Computed values

- orthorhombic La2 Ni1 Sb1 (space group Pnma): r²SCAN+rVV10 states at the Fermi level 0.29 per eV per atom
- hexagonal B6 Hf1 Ti2 (space group P6/mmm): r²SCAN states at the Fermi level 0.11 per eV per atom
- hexagonal Ge1 Ir2 Mg4 Sn1 (space group P-6m2): r²SCAN states at the Fermi level 0.33 per eV per atom
- tetragonal As1 O1 Th1 Ti1 (space group P4/nmm): r²SCAN states at the Fermi level 0.19 per eV per atom
- rhombohedral Co9 Mg2 Zr1 (space group R-3m): r²SCAN states at the Fermi level 0.91 per eV per atom
- monoclinic Ag1 In1 La2 Ru1 (space group P21/m): r²SCAN states at the Fermi level 0.59 per eV per atom
- tetragonal As3 Pd4 Sr1 (space group P4/mmm): r²SCAN states at the Fermi level 0.49 per eV per atom
- tetragonal Sb1 Sc4 Te3 (space group I4/mmm): r²SCAN+rVV10 states at the Fermi level 0.58 per eV per atom
- orthorhombic B1 Cr1 Mo1 (space group Pmma): r²SCAN states at the Fermi level 0.44 per eV per atom
- cubic Hf1 Rh2 Sc1 (space group Fm-3m): r²SCAN states at the Fermi level 0.78 per eV per atom
- orthorhombic Hf1 Ta1 W14 (space group Cmmm): r²SCAN states at the Fermi level 0.35 per eV per atom
- orthorhombic Au1 Mn4 N2 Zn1 (space group Amm2): r²SCAN states at the Fermi level 0.24 per eV per atom
- tetragonal As1 P1 Sn2 Sr2 (space group P4mm): r²SCAN+rVV10 states at the Fermi level 0.28 per eV per atom
- orthorhombic Ca3 Ga9 Pt2 (space group Immm): r²SCAN states at the Fermi level 0.31 per eV per atom
- triclinic As2 Ca5 (space group P-1): r²SCAN+rVV10 states at the Fermi level 0.11 per eV per atom
- Nb4NiGe (space group P4/mcc): r²SCAN states at the Fermi level 0.89 per eV per atom